Simulation summary

Mg₅Zn (P-62m) was studied in PBEsol, where its density of states within about 0.2 eV of the Fermi level equals 0.364 states/eV per atom, its Drude plasma energy (mean over directions) equals 6.781 eV, its Drude plasma energy (in the basal plane) equals 6.418 eV, its Drude plasma energy (along c) equals 7.454 eV, its resistivity times mean free path, ρλ (mean over directions) equals 11.15 10⁻¹⁶ Ω m² and its resistivity times mean free path, ρλ (in the basal plane) equals 12.21 10⁻¹⁶ Ω m².
Cu4Ag4Ge (I4/mmm) was studied in r2SCAN, where its lattice constant a equals 8.237 Å, its lattice constant c equals 3.912 Å, its density equals 9.487 g/cm³ and its mean distance to the nearest neighbour equals 2.617 Å.
LiAgCu (P3m1) was studied in PBEsol, where its density of states within about 0.2 eV of the Fermi level equals 0.287 states/eV per atom, its mean Fermi velocity equals 10.25 10⁵ m/s, its shear modulus (Hill average) equals 29.72 GPa, its Young's modulus (Hill average) equals 79.24 GPa, its elastic constant C11 equals 153.2 GPa and its elastic constant C12 equals 70.21 GPa.
NaZn₂GaO₄ (I-42m) was studied in PBEsol, where its hole mass (harmonic mean over directions) equals 0.671 m_e, its shear modulus (Hill average) equals 34.65 GPa, its Young's modulus (Hill average) equals 94.38 GPa, its elastic constant C11 equals 165.6 GPa, its elastic constant C12 equals 101.5 GPa and its elastic constant C13 equals 106.4 GPa.